Compound & Space group & System & Functional & Formation energy per atom [eV/atom] & expt. \\
\hline
CuB2O4 & I-42d & - & r²SCAN+U & -2.18 & - \\
Ca3ThTl2Pb6 & P-3m1 & - & r²SCAN+rVV10 & -0.34 & - \\
Y3AlTe6 & Cmc2_1 & - & r²SCAN+rVV10 & -1.35 & - \\
GeSe & R3m & - & r²SCAN+rVV10 & -0.21 & GeSe (Pnma): formation enthalpy = -50.3 kJ/mol (298.15 K) \\
PoO2 & Pbca & - & r²SCAN & -1.09 & PoO2 (Fm-3m): formation enthalpy = -60 kcal/mol (298 K) \\
(OF2)(PF5) & Amm2 & - & r²SCAN+rVV10 & -1.86 & - \\
Ba3Mg6Bi5Sb & P-3m1 & - & r²SCAN & -0.83 & - \\
HfVN3 & C2/c & - & r²SCAN & -1.32 & - \\
RbBaTiTaO6 & Cmc2_1 & - & r²SCAN & -3.12 & - \\
Nb2MoO8 & Cmm2 & no spin & r²SCAN+rVV10 & -2.63 & - \\
CsCr3S3 & Fmmm & - & r²SCAN & -0.90 & - \\
InSb2S4Cl & C2/m & - & r²SCAN+rVV10 & -0.56 & - \\
CaO2 & C2/c & - & r²SCAN & -2.16 & CaO2 (I4/mmm): formation enthalpy = -661 kJ/mol (298 K) \\
MgCu9Sn2 & P-4m2 & - & r²SCAN & -0.01 & - \\
MgNiMnF6 & P-42_1m & - & r²SCAN+U & -3.03 & - \\
Zn2W3O8 & P2_13 & - & r²SCAN+U & -1.81 & - \\